Simulation summary

Calculations on the reaction Et* → CH2=CH2* + H* (ligand's decomposition on a metal; following C2H6 → Et* + H) on bare Ta(110) (1.23 nm² cell) with RPBE//r²SCAN+rVV10 (remark: not checked against measurements) yield a reaction energy ΔE of -0.42 eV and a reaction energy for forming the product at the most favourable site found of -0.84 eV.
With hybrid DFT (HSE06), we obtain for Nb on Ga's site in GaAl7N8 (Cm) (an ordered alloy) a most positive thermodynamically stable charge state of 2 e and a lowest stable charge state q of -1 e.
With transition-state theory with Eckart tunneling on PW6B95-D3(BJ)//ωB97X-D3(BJ), we obtain for the gas-phase ligand exchange Ir(cod)Cp + AlH3 → IrH(cod) + AlH2Cp (cod: 1,5-cyclooctadiene) (remark: not checked against measurements; in ωB97M-V at 300 °C it's limited by the products' separation, so only an upper bound; one step's saddle wasn't found in DFT) a log10(k<sub>∞</sub>/cm³ molecule⁻¹ s⁻¹) at 100 °C of -26.1, a log10(k<sub>∞</sub>/cm³ molecule⁻¹ s⁻¹) at 200 °C of -22.0, a log10(k<sub>∞</sub>/cm³ molecule⁻¹ s⁻¹) at 300 °C of -19.3 and a log10(k<sub>∞</sub>/cm³ molecule⁻¹ s⁻¹) at 400 °C of -17.4.
With HSE06 on r²SCAN geometries, we obtain for a Ga atom (neighbours O at 1.82, 1.82 and 1.95 Å; nearest metal In at 3.05 Å; 1.74 Å from the defect) with the most spin in its sphere at an O vacancy (charge +1; the missing O was bonded to 2 In and 1 Ga; nearest metals Ga at 1.7 Å, In at 2.3 Å, In at 2.4 Å, In at 3.1 Å and Ga at 3.5 Å) in amorphous In-Ga oxide (In:Ga = 3:1) (remark: a learned potential made the glass; this form is never the stable one in HSE06) a s contribution to the local spin moment in the PAW sphere of 0.093 electrons, a n<sub>p</sub>↑ − n<sub>p</sub>↓ within the atomic PAW sphere of 0.110 electrons and an on-site d spin population (PAW sphere) of 0.009 electrons.
With r²SCAN + one-dimensional multiphonon theory with HSE06 coupling, we obtain for the N<sub>O</sub>-Mg<sub>Zn</sub> associate in ZnGaInO<sub>4</sub> (P2/m) (with its cations ordered, on the O site with 2 Ga + 2 Zn neighbours at a mean 1.99 Å, net spin 2 μB at charge +3 and 1 μB at charge +2, in a metastable form at charge +3) (remark: one charge is never the lowest (negative U); the pair isn't bound at some charges; one charge would lose its carrier to a band; from an extrapolated curve; other routes probably dominate; depends on where the coupling is taken; such values missed their lab check badly, and real capture can be far faster) an electron-capture cross section of the +3 charge state at room temperature, direct multiphonon process of 9.5e-15 cm².
With B3LYP-D4/C-PCM, we obtain for the wet-etch step in which aqueous HF<sub>2</sub>⁻ and NH<sub>4</sub>⁺ together break the Ta-O bond of the Ta<sub>2</sub>O<sub>5</sub> model TaO(OH)<sub>2</sub>-OTaO(OH)<sub>2</sub> (3 further explicit waters, etchant at 1 mol/L, its parts already together, a path on which the metal first binds the new group) (remark: this method missed its lab check; rough, as its top isn't a saddle; the metal has fewer neighbors than in many solids, so may react far more easily than its film; the metal may hold too few waters; ωB97M-V's barriers on metals are below measured ones; forms with a further bridge, which can be much lower, were left out) a Gibbs energy change at 25 °C on going from the structure at the foot of the ωB97M-V barrier to the one at its top of 51.8 kJ/mol.
Calculations on Os<sub>i</sub> migration in TaN (P-6m2) with RPBE on r²SCAN geometries (remark: not checked against measurements) yield an activation energy for migration within the (001) plane of 1.66 eV, an upper bound on the migration barrier for three-dimensional diffusion of 3.33 eV and a formation energy of the highest transition state for Os migration, referenced to bulk Os of 13.93 eV.
With binary-encounter-Bethe (BEB) theory on G0W0 levels//ωB97X-D3(BJ), we obtain for gaseous InMe(iBu) (name: isobutyl(methyl)indium) (remark: not checked against measurements) an electron energy E<sub>max</sub> at peak ionization cross section of 70 eV.
With r²SCAN on r²SCAN+rVV10 geometries, we obtain for a surface W atom (bonded to 10 W, and to Cl of the adsorbate; level with the adsorbate-free surface's top heavy atom; one of 6 alike) beside reacted PCl3 (split into P (on W) and 3 × Cl (on W)) on bare (110)-oriented tungsten surface (coverage 0.88 per nm²) (remark: other products may be lower) a Bader effective charge of tungsten in the ground state of 0.20 e, an atoms-in-molecules (AIM) charge on W with the core vacancy present and its charge counted of -0.38 e and a max–min spread in initial-state W 4f7/2 chemical shifts among like atoms of 0.10 eV.
With DFT (r2SCAN), we obtain for interstitial N at the coincidence interface of Si-terminated CoSi2(111) with Ta-terminated WC-type TaN(0001) (one solute atom per 0.86 nm², matched at 7:12 surface cells, rotated by 10.9°, TaN strained by -2.2% and -2.2%) (remark: this method missed its lab check; an idealized interface, with no sites tried inside the TaN; the conductor would break within itself first) a Rice-Wang change in work of separation per solute atom, solute on the CoSi<sub>2</sub> fracture surface (negative if embrittling) of 0.91 eV and a change in interfacial work of separation ΔW<sub>sep</sub> per area, solute on the CoSi<sub>2</sub> side after fracture of 0.17 J/m2.
With ωB97M-V/SMD//B3LYP-D4, we obtain for Si(OSiH<sub>3</sub>)(OH)<sub>2</sub>–OSiH<sub>3</sub> + H<sub>3</sub>O⁺(aq) (Si–O acid hydrolysis, SiO<sub>2</sub> cluster model) (4 further explicit waters, etchant at 1 mol/L, associative path) (remark: this method missed its lab check; in ωB97M-V/SMD it lies below a neighboring minimum, so is no barrier from that side; probably too high, as the hydronium must stay beside the bond) a first transition-state free energy referenced to the reactants at infinite separation (silicon–oxygen bond formation, 25 °C) of 69.0 kJ/mol, a ΔG of TS2 vs. separated reactants (H transfer, 25 °C) of 73.4 kJ/mol and a G(TS3) − G(separated reactants) at 25 °C for Si–O bond breaking with 2 H transfers of 81.1 kJ/mol.
Calculations on a surface O atom (bonded to 2 Zn, and to Al of the adsorbate; 1.5 Å below the adsorbate-free surface's top heavy atom) beside reacted AlMe2Cl (split into C2H6Al (on F, O and Zn) and Cl (on Zn)) on fluorinated w-ZnO(10-10), 11.9 F nm⁻² (coverage 0.75 per nm²) with r²SCAN ΔSCF on r²SCAN+rVV10 geometries (remark: its lab check passed, but had no case like this; the surface is metastable, as it has a lower form; other products may be lower) yield a binding energy E<sub>b</sub> of the oxygen 1s level with respect to the vacuum level of the surface without adsorbates (calibrated to one measured line) of 537.33 eV, an O 1s core-level shift with respect to the substrate line of 0.16 eV, an initial-state O 1s chemical shift referenced to the substrate signal of -0.31 eV and a core-hole screening contribution to the O 1s BE shift relative to the substrate signal of 0.47 eV.
Calculations on an ordered monolayer of the amine C12H27N (R-NH2 → RNH2*, R = dodecyl) on bare CoSi2(111), ending in a Si-Co-Si trilayer (5.47 molecules per nm², 2 per cell) with rev-vdW-DF2 (remark: not checked against measurements) yield a substrate workfunction (WF) before SAM deposition of 5.31 eV.
With rev-vdW-DF2, we obtain for H2O adsorbed on Rh(111) precovered with 3.0 CH2CHCH2 per nm² (1.01 nm² cell) a longest O-H bond length in the adsorbate of 0.99 Å.
With DFT (r2SCAN), we obtain for a Zn atom (with a share of the trapped electrons; neighbours O at 1.97, 2.03 and 2.08 Å; nearest metal Zn at 2.42 Å; 1.64 Å from the defect) at an O vacancy with one H 2.4 Å away (charge -1; as H on metal; the missing O was bonded to 1 In, 1 Ga and 2 Zn; the metals nearest to the vacant site are Zn at 1.5 Å, Zn at 1.6 Å, In at 2.0 Å, Ga at 3.0 Å and Ga at 3.6 Å) in amorphous In-Ga-Zn oxide (In:Ga:Zn = 1:1:2) (remark: such values missed their lab check; a learned potential made the glass; it may ionize in a larger cell; metals trap two of the electrons, and in HSE06 such forms are almost never as stable as charge +1; includes a lasting rearrangement of the glass) a ⁶⁷Zn NQCC (C_Q) of -11.5 MHz and an EFG tensor asymmetry of 0.87.
Calculations on Mo(NH)I* → MoI* + NH* on the Mo/N-terminated β-Mo<sub>2</sub>N(001) surface with harmonic transition-state theory on rev-vdW-DF2 (remark: this method missed its lab check on barriers; the program warned about an electronic state; a lower path, on which other bonds change too, may exist) yield a log10 of the rate constant of the forward reaction in s⁻¹ at 200 °C of -0.8, a log10 of the rate constant of the forward reaction in s⁻¹ at 300 °C of 1.5 and a log10 of the rate constant of the forward reaction in s⁻¹ at 400 °C of 3.1.